DFT results

gas-phase reaction Hf(NH2)(OMe)3 → Hf(NH2)(OMe)2 + OMe
functional: CCSD(T)//PBE0-D3(BJ)
remark: not checked against measurements
bond dissociation enthalpy at 298 K: 496.4 kJ/mol

gas-phase reaction LaCl3 → LaCl2 + Cl
functional: CCSD(T)//PBE0-D3(BJ)
remark: not checked against measurements
bond dissociation enthalpy at 298 K: 507.9 kJ/mol

gas-phase reaction AsCl2(SH) → AsCl2 + SH
functional: ωB97M(2)//PBE0-D3(BJ)
remark: not checked against measurements
bond dissociation enthalpy at 298 K: 246.4 kJ/mol

gas-phase reaction Hf(CF3)(NMe2)3 → Hf(CF3)(NMe2)2 + NMe2
functional: ωB97M(2)//PBE0-D3(BJ)
remark: not checked against measurements; a species has a lower, rearranged form
bond dissociation enthalpy at 298 K: 426.5 kJ/mol

gas-phase reaction SiH2(NHMe2) → SiH2 + HNMe2
functional: ωB97M(2)//PBE0-D3(BJ)
remark: not checked against measurements
bond dissociation enthalpy at 298 K: 143.7 kJ/mol

gas-phase reaction NbF → Nb + F
functional: PBE0-D3(BJ)
remark: not checked against measurements; spin-orbit coupling is treated only roughly
bond dissociation enthalpy at 298 K: 547.7 kJ/mol
reaction entropy at 298 K and 1 bar: 97 J/(mol K)

gas-phase reaction BBr3(py) → BBr3 + pyridine, py: pyridine
functional: r2SCAN-D4//PBE0-D3(BJ)
remark: this method missed its lab check
bond dissociation enthalpy at 298 K: 116.7 kJ/mol

gas-phase reaction Sb(NiPr2)3 → Sb(NiPr2)2 + NiPr2
functional: r2SCAN-D4//PBE0-D3(BJ)
remark: not checked against measurements
bond dissociation enthalpy at 298 K: 168.2 kJ/mol

gas-phase reaction Ba(hfac)2 → Ba(hfac) + hfac, hfac: hexafluoroacetylacetonato
functional: ωB97M(2)//PBE0-D3(BJ)
remark: not checked against measurements
bond dissociation enthalpy at 298 K: 485.6 kJ/mol

the gas-phase reaction SnMe3(CH2Ph) → SnMe3 + CH2Ph
functional: PBE0-D3(BJ)
bond dissociation enthalpy at 298 K: 235.2 kJ/mol
reaction entropy at 298 K and 1 bar: 178 J/(mol K)

gas-phase reaction GeF3Cl → GeF3 + Cl
functional: ωB97M-V//PBE0-D3(BJ)
bond dissociation enthalpy at 298 K: 386.8 kJ/mol
Gibbs energy of reaction at 298 K and 1 bar: 345 kJ/mol
Gibbs energy of reaction at 500 K and 1 bar: 317 kJ/mol
Gibbs energy of reaction at 700 K and 1 bar: 289 kJ/mol

gas-phase reaction MoO2Cl2(AsH3) → MoO2Cl2 + AsH3
functional: ωB97M(2)//PBE0-D3(BJ)
remark: this method missed its lab check
bond dissociation enthalpy at 298 K: 12.9 kJ/mol

the gas-phase reaction LaCl → La + Cl
functional: ωB97M(2)//PBE0-D3(BJ)
remark: not checked against measurements; a ground state's spin is unsure; spin-orbit coupling is treated only roughly
bond dissociation enthalpy at 298 K: 494.9 kJ/mol

the gas-phase reaction SnH2(AsH3) → SnH2 + AsH3
functional: ωB97M(2)//PBE0-D3(BJ)
remark: not checked against measurements
bond dissociation enthalpy at 298 K: 52.9 kJ/mol

gas-phase reaction AuMe3(vtms) → AuMe3 + SiMe3(vinyl), vtms: vinyltrimethylsilane
functional: CCSD(T)//PBE0-D3(BJ)
bond dissociation enthalpy at 298 K: 86.0 kJ/mol

gas-phase reaction PbH3 → PbH2 + H
functional: PBE0-D3(BJ)
bond dissociation enthalpy at 298 K: 134.9 kJ/mol
reaction entropy at 298 K and 1 bar: 104 J/(mol K)